Computed values

Sr2Bi2O7 (C2/m), on the lattice of Ba2Bi2O7 / DFT (r2SCAN) / calculated smallest direct gap: 1.330 eV
CdPb3S3Se (R3m) / DFT (r2SCAN) / hole mass (harmonic mean over directions): 0.328 m_e
GeLi2Se4Zn (I-42m) / DFT (r2SCAN) / energy of formation: -0.9 eV/atom
GeNiPr (P63/mmc) / PET-OMat-S (machine-learned potential) (remark: doubtful: it relaxed to a cell whose proportions differ from the given one's by over 8%) / elastic constant C44: 33.20 GPa / Poisson's ratio (Hill average): 0.356 / longitudinal speed of sound in a polycrystal: 4.105 km/s / transverse speed of sound in a polycrystal: 1.938 km/s / elastic Debye temperature: 236.4 K
Al4Co2Ir (R-3m), same cell size and shape as Co2NiAl4 / DFT-PBEsol / density of states within about 0.2 eV of the Fermi level: 0.556 states/eV per atom / shear modulus (Hill average): 108.0 GPa / Young's modulus (Hill average): 275.6 GPa / elastic constant C11: 374.9 GPa / elastic constant C12: 141.3 GPa / elastic constant C13: 117.6 GPa
Al4GaSiY2 (Amm2), (001) in-plane biaxial strain of -0.75% / r2SCAN+SOC / density of states within about 0.2 eV of the Fermi level: 0.210 states/eV per atom
In2Mg3Pt2 (R-3m), same cell size and shape as Mg3Ni2In2 / MACE-MPA-0 (machine-learned potential) / shear modulus (Hill average): 26.71 GPa / Young's modulus (Hill average): 73.98 GPa / elastic constant C11: 194.4 GPa / elastic constant C12: 155.7 GPa / elastic constant C13: 46.29 GPa / elastic constant C33: 139.9 GPa
MoNbSeTe3 (P-6m2) / r2SCAN+rVV10 / energy of formation: -0.5 eV/atom